DFT results

We ran PBE+D3(BJ) on a Ta dopant on a Sn site (TaSn) in Mo1 S4 Sn1 (#187) (1-in-4 replacement) and found that its substitutional energy is -2.42 eV.
When an O dopant on a N site (ON) in B1 N1 S2 Ti4 (#164) (1-in-4 replacement) is calculated with DFT (PBE) (remark: doubtful: it includes the strain energy of another functional's geometry), the substitutional energy is -0.91 eV.
When an In dopant on a Cu site (InCu) in infinite-layer CaCuO2 (1-in-8 replacement) is calculated with PBE+D3(BJ) (remark: doubtful: it includes the strain energy of another functional's geometry), the substitutional energy is -0.54 eV.
When Sn substituting for Si in orthorhombic PtSi (Pnma) (1 in 16) is calculated with PET-OMAD-S (machine-learned potential), the substitutional energy is 0.82 eV.
We ran DFT (PBE) on an In dopant on a Pb site (InPb) in Ca1 O6 Pb1 Ti2 (#99) (1-in-4 replacement) and found that its substitutional energy is 1.06 eV.
When a Bi dopant on a Ta site (BiTa) in S2 Se2 Ta1 W1 (#187) (1-in-4 replacement) is calculated with DFT (r2SCAN) (remark: doubtful: it includes the strain energy of another functional's geometry), the substitutional energy is 4.84 eV.
We ran PBE+D3(BJ) on an Al dopant on a Hg site (AlHg) in Hg1 K2 O2 (#139) (1-in-5 replacement) (remark: doubtful: it includes the strain energy of another functional's geometry) and found that its substitutional energy is -2.03 eV.
When Bi substituting for Sn in SnPtSe4 (P-3m1) (1 in 4) is calculated with MACE-MPA-0 (machine-learned potential) (remark: doubtful: it includes the strain energy of another functional's geometry), the substitutional energy is 0.63 eV.
When a Bi dopant on a Te site (BiTe) (site 3 of 3) in Mo1 Se1 Te3 W1 (#156) (1-in-12 replacement) is calculated with rev-vdW-DF2, the substitutional energy is 1.48 eV.
When Bi substituting for Te in MoSeTe (P-6m2) (1 in 8) is calculated with rev-vdW-DF2, the substitutional energy is 1.25 eV.
When an O dopant on a C site (OC) in C2 Sc1 Ta1 (#166) (1-in-14 replacement) is calculated with DFT (PBE), the substitutional energy is -4.41 eV.
When La substituting for Sr in SrPd2Ge2 (I4/mmm) (1 in 5) is calculated with SCAN (remark: doubtful: it includes the strain energy of another functional's geometry), the substitutional energy is -0.68 eV.
When an O dopant on a N site (ON) in Ge2 N4 Si1 (#122) (1-in-16 replacement) is calculated with PBE+D3 (remark: doubtful: it includes the strain energy of another functional's geometry), the substitutional energy is -0.59 eV.
We ran PBE+D3(BJ) on Al substituting for Mo (next to 6 S) in MoSSe (P-6m2) (1 in 8) and found that its substitutional energy is 2.83 eV.
When a Nb dopant on a Ti site (NbTi) in Cu1 Sb1 Ti1 (#194) (1-in-12 replacement) is calculated with PET-MAD-S 1.6 (machine-learned potential), the substitutional energy is 0.75 eV.
When Hg substituting for Ag in AgCuBr2 (R3m) (1 in 7) is calculated with DFT (PBE), the substitutional energy is 0.23 eV.